Simulation summary

rhombohedral V3Mo3Ge2 (R32) | r2SCAN+rVV10 | crystal density 8.70 g/cm^3 | E_compound − E_competing phases -55 meV per atom | crystal binding energy relative to isolated atoms 5.50 eV atom⁻¹ | density of states at the Fermi energy 0.39 per eV per atom
cubic Fe3Al (Fm-3m) | r2SCAN | crystal density 6.67 g/cm^3 | E_compound − E_competing phases 46 meV per atom | crystal binding energy relative to isolated atoms 4.54 eV atom⁻¹ | density of states at the Fermi energy 1.13 per eV per atom; vs measured: density = 6.7 g/cm³
hexagonal Hf3Rh2In3 (P-62m) | r2SCAN | crystal density 11.50 g/cm^3 | E_compound − E_competing phases -31 meV per atom | crystal binding energy relative to isolated atoms 5.29 eV atom⁻¹ | density of states at the Fermi energy 0.38 per eV per atom
CrB-type YSi (Cmcm) | r2SCAN | crystal density 4.47 g/cm^3 | E_compound − E_competing phases -77 meV per atom | crystal binding energy relative to isolated atoms 5.29 eV atom⁻¹ | density of states at the Fermi energy 0.48 per eV per atom; vs measured: density = 4.54 g/cm³ (BCr type)
antiperovskite Ti3TlC | r2SCAN | crystal density 7.83 g/cm^3 | E_compound − E_competing phases 15 meV per atom | crystal binding energy relative to isolated atoms 5.28 eV atom⁻¹ | density of states at the Fermi energy 0.58 per eV per atom
tetragonal MgGa2SnN4 (I-42m) | r2SCAN+rVV10 | crystal density 5.63 g/cm^3 | E_compound − E_competing phases 44 meV per atom | crystal binding energy relative to isolated atoms 4.41 eV atom⁻¹
cubic Zn4Se3S (P-43m) | r2SCAN | crystal density 5.02 g/cm^3 | E_compound − E_competing phases 7 meV per atom | crystal binding energy relative to isolated atoms 2.93 eV atom⁻¹
8H-ZnS (P63mc) | r2SCAN | crystal density 4.13 g/cm^3 | E_compound − E_competing phases -599 meV per atom | crystal binding energy relative to isolated atoms 3.19 eV atom⁻¹; vs measured: ZnS (phase not stated): density = 4.09 g/cm³ (298 K, CVD), cohesive energy = 3.18 eV per atom (printed per chemical bond, four bonds per atom pair)
MgZnS2 (Pna21) | r2SCAN | crystal density 3.02 g/cm^3 | E_compound − E_competing phases 23 meV per atom | crystal binding energy relative to isolated atoms 3.58 eV atom⁻¹
monoclinic Ti6AlSn (P21/m), ISPIN = 1 | r2SCAN | crystal density 5.22 g/cm^3 | crystal binding energy relative to isolated atoms 4.68 eV atom⁻¹ | density of states at the Fermi energy 0.515 per eV per atom
ZnO (F-43m) | r2SCAN+rVV10 | crystal density 5.78 g/cm^3 | E_compound − E_competing phases 9 meV per atom | crystal binding energy relative to isolated atoms 3.92 eV atom⁻¹; vs measured: ZnO (P63mc): cohesive energy = 3.78 eV per atom (printed per chemical bond, four bonds per atom pair); ZnO (zincite, P63mc): density = 5.68 g/cm³ (from specific gravity)
CrGe2 (I4/mmm) | r2SCAN | crystal density 7.11 g/cm^3 | E_compound − E_competing phases 212 meV per atom | crystal binding energy relative to isolated atoms 3.54 eV atom⁻¹ | density of states at the Fermi energy 0.47 per eV per atom
tetragonal YNi4P3 (P4/mmm) | r2SCAN | crystal density 6.61 g/cm^3 | E_compound − E_competing phases 23 meV per atom | crystal binding energy relative to isolated atoms 4.97 eV atom⁻¹ | density of states at the Fermi energy 0.56 per eV per atom
Li4Ta3NbO12 (R3) | r2SCAN | crystal density 6.75 g/cm^3 | E_compound − E_competing phases 1 meV per atom | crystal binding energy relative to isolated atoms 6.44 eV atom⁻¹
Ta3In (Pm-3n) | r2SCAN+rVV10 | crystal density 14.83 g/cm^3 | E_compound − E_competing phases 74 meV per atom | crystal binding energy relative to isolated atoms 6.85 eV atom⁻¹ | density of states at the Fermi energy 1.58 per eV per atom
Ni8GeSi7 (P-1) | r2SCAN | crystal density 6.35 g/cm^3 | E_compound − E_competing phases 12 meV per atom | crystal binding energy relative to isolated atoms 5.06 eV atom⁻¹ | density of states at the Fermi energy 0.26 per eV per atom
AlTi4N3 (P63/mmc) | r2SCAN | crystal density 4.81 g/cm^3 | E_compound − E_competing phases -23 meV per atom | crystal binding energy relative to isolated atoms 6.23 eV atom⁻¹ | density of states at the Fermi energy 0.15 per eV per atom; vs measured: density = 4.76 g/cm³ (theoretical density from lattice parameters)
cubic Np4Ru7Sb6 (Im-3m) | r2SCAN | crystal density 11.73 g/cm^3 | E_compound − E_competing phases -15 meV per atom | crystal binding energy relative to isolated atoms 5.05 eV atom⁻¹ | density of states at the Fermi energy 0.90 per eV per atom
monoclinic Cr3FeAs4 (P2/m) | r2SCAN | crystal density 6.38 g/cm^3 | E_compound − E_competing phases 33 meV per atom | crystal binding energy relative to isolated atoms 3.62 eV atom⁻¹ | density of states at the Fermi energy 0.28 per eV per atom
triclinic LiSiSe2 (P-1) | r2SCAN | crystal density 3.52 g/cm^3 | E_compound − E_competing phases -4 meV per atom | crystal binding energy relative to isolated atoms 3.69 eV atom⁻¹
cubic TaV (Pm-3m) | r2SCAN+rVV10 | crystal density 12.13 g/cm^3 | E_compound − E_competing phases 101 meV per atom | crystal binding energy relative to isolated atoms 6.64 eV atom⁻¹ | density of states at the Fermi energy 1.41 per eV per atom
cubic Na6ZnBr8 (Fm-3m) | r2SCAN+rVV10 | crystal density 3.51 g/cm^3 | E_compound − E_competing phases 21 meV per atom | crystal binding energy relative to isolated atoms 2.98 eV atom⁻¹
RbOs2O6 β-pyrochlore | r2SCAN | crystal density 7.22 g/cm^3 | E_compound − E_competing phases -27 meV per atom | crystal binding energy relative to isolated atoms 5.12 eV atom⁻¹ | density of states at the Fermi energy 0.25 per eV per atom
orthorhombic Hf3S (Cmcm) | r2SCAN | crystal density 12.51 g/cm^3 | E_compound − E_competing phases 95 meV per atom | crystal binding energy relative to isolated atoms 6.29 eV atom⁻¹ | density of states at the Fermi energy 0.60 per eV per atom